compound; space group; case; method; remark; frequency below which phonons carry 50% of the heat [THz]; phonon mean free path at 50% cumulative thermal conductivity [nm]
4H-SiC; No. 186; molybdenum-for-silicon substitution (MoSi), 4H, Si(k) site, q = +2, defect concentration 1×10²⁰ cm⁻³, T = 300 K, RTA, free-carrier scattering neglected; HSE06 (partly with r2SCAN force constants) + T-matrix and Boltzmann transport; "the same calculation in r2SCAN missed its lab check on dopants that give free carriers; the defect's scattering is probably a little low; from a small supercell, whose images affect the defect strongly"; 2.4; 1700